hexagonal lanthanum oxide, Mn substitutional on La, M_tot = 1 μ_B at q = +3, M_tot = 2 μ_B at q = +2 by DD-r2SCAN (remark: the spin is unsure; may be a broken-symmetry spin state) => total mass-weighted distortion ΔQ (+3/+2) 3.57 amu^½ Å, largest single-atom relaxation between charge states +3 and +2 0.23 Å
Mo(NH3)Br2 adsorbed on Mo/N-terminated β-Mo2N(001) by rev-vdW-DF2 (remark: some starts fell apart, so it may be short-lived) => minimum Mo(ads)-Mo(surf) bond distance 2.25 Å, shortest Br-Mo distance (adsorbate Br, surface Mo) 2.64 Å, Mo–Br bond length in the adsorbate 2.60 Å, Mo–N bond length in the adsorbate 2.27 Å, maximum N-H bond length within the adsorbate 1.03 Å
single Rh adatom on bare wurtzite ZnO(10-10) by HSE06//r2SCAN+rVV10 (remark: the same calculation in r2SCAN+rVV10 missed its lab check on barriers) => hopping diffusion barrier E_hop along the lowest-barrier direction 0.130 eV, Ed (hopping, second easiest direction) 0.933 eV
alpha-alumina, W substitutional on Al, neutral charge state, spin moment 3 μB, defect density 1×10²⁰ cm⁻³ by HSE06 (partly with r2SCAN force constants) + T-matrix and Boltzmann transport (remark: the same calculation in r2SCAN missed its lab check; leaves out scattering by the defect's spin or reorientation) => mode-averaged phonon-defect scattering rate at ν = 2 THz 4.3 ns⁻¹, mode-averaged phonon-defect scattering rate at ν = 3 THz 47 ns⁻¹, mode-averaged phonon-defect scattering rate at ν = 4 THz 410 ns⁻¹, mode-averaged phonon-defect scattering rate at ν = 6 THz 150 ns⁻¹, mode-averaged phonon-defect scattering rate at ν = 8 THz 110 ns⁻¹, mode-averaged phonon-defect scattering rate at ν = 12 THz 130 ns⁻¹
clean C54-TiSi2(001) surface, reaction Mo(C6H6)2 → C12H11Mo* + H* (by C-H scission), supercell area of 1.57 nm² by optB88-vdW//r2SCAN+rVV10 (remark: r2SCAN+rVV10 missed its lab check on barriers; a lower, reacted state exists; the saddle may be that of another motion; the slab has a lower form) => ΔE‡ (from the adsorbed state) 1.44 eV
gaseous SnMe3(vinyl) by PBE0-D3(BJ) => permanent electric dipole moment 0.25 D, energy of the highest occupied molecular orbital -7.40 eV, calculated ΔE_HOMO-LUMO 7.08 eV, E_ZPE 392.5 kJ mol⁻¹, S⦵(298 K) 437 J/(mol K), harmonic frequency of the strongest IR band 780 1/cm
hydroxylated (-111) surface of monoclinic HfO2 with 2.3 terminal OH/nm² and 2.3 bridging OH/nm², band of the antisymmetric Hf-O stretch of O bonded to two Hf (mixed with the antisymmetric Hf-O stretch of O bonded to three Hf; one mode per cell) at the reacting site after the step (O)2HfCl2* + H2O → (O)2HfCl(OH)* + HCl (earlier: HfCl4 binds at O-H and loses Cl as HCl, then the grafted group loses Cl as HCl to another O-H), simulation cell of 1.3 nm² by r2SCAN+rVV10 (remark: not checked against measurements; the product may have lower forms) => infrared band strength per cell for out-of-plane polarisation 0.4 km/mol
amorphous InGaZnO4 of low density (4.75 g/cm³), Zn atom (neighbours O at 1.88, 1.91 and 1.96 Å; H at 1.57 Å; nearest metal Ga at 2.86 Å; 1.57 Å from the defect) at interstitial H (charge 0; as H on metal; nearest metals Zn at 1.6 Å, Ga at 3.5 Å, Ga at 4.1 Å, Ga at 4.2 Å and In at 4.4 Å) by DFT-r2SCAN (remark: a learned potential made the glass; this form is never the stable one in HSE06) => spin-up minus spin-down s-electron count in the atomic PAW sphere -0.014 electrons, p contribution to the atom's net spin in its projector augmented-wave (PAW) sphere 0.023 electrons, l = 2 spin population in the atom's PAW augmentation sphere 0.145 electrons